Simulation summary

| compound | symmetry | case | functional | result |
|---|---|---|---|---|
| Pd2B | Pnnm | P substituting for B, 1 in 8 | HSE06 hybrid DFT | substitution energy -0.18 eV |
| Nb2Mo | I4/mmm, #139 | (001) face, film thickness 14.6 Å | DFT-LDA | work function φ 3.41 eV |